Calculations on the (20-21) surface of CuSc3SiS7 (P63) with r2SCAN meta-GGA (remark: may be polar) yield a surface formation energy of 0.7 J/m^2.

With r2SCAN+rVV10, we obtain for the (001) Li₃Al₅Te₈ surface (#1) (remark: may be polar) a surface formation energy of 0.4 J/m^2.

With r2SCAN meta-GGA, we obtain for the (001) Ca₂MgScAlSiS₈ surface (#11) a surface formation energy of 0.6 J/m^2.

With r2SCAN meta-GGA, we obtain for the (100) BiAlTeO₆ surface (#33) a surface formation energy of 1.0 J/m^2.

Calculations on the (101) Ta₄WGe₃ surface (#140) with r2SCAN meta-GGA yield a surface formation energy of 1.9 J/m^2.

With r2SCAN+rVV10, we obtain for the (110) surface of LiRh4In5 (C2/m) a surface formation energy of 1.4 J/m^2.

Calculations on the (061) Pd₄Au₂Hg₂Sb surface (#65) with r2SCAN meta-GGA yield a surface formation energy of 0.8 J/m^2.

With r2SCAN meta-GGA, we obtain for the (101) CaLa₃Sb₄S₁₂ surface (#1) a surface formation energy of 0.4 J/m^2.